{"compound": "Ti7Au", "space_group": "P4/mmm", "method": "PET-OMAD-S (machine-learned potential)", "remark": "doubtful: it relaxed to a cell whose proportions differ from the given one's by over 8%; without LO-TO splitting", "ω_max(Γ) [1/cm]": 250}
{"compound": "NaIn3", "space_group": "I4/mmm", "method": "PET-OMAD-S (machine-learned potential)", "remark": "without LO-TO splitting", "ω_max(Γ) [1/cm]": 178}
{"compound": "copper(III) fluoride (CuF3)", "space_group": "R-3c", "system": "(10-10) in-plane biaxial strain of +2.4%, no out-of-plane cell relaxation", "method": "DFT-PBEsol", "remark": "without LO-TO splitting", "ω_max(Γ) [1/cm]": 552}
{"compound": "CaLa2SnO6", "space_group": "R3", "method": "DFT-PBEsol", "remark": "without LO-TO splitting", "ω_max(Γ) [1/cm]": 612}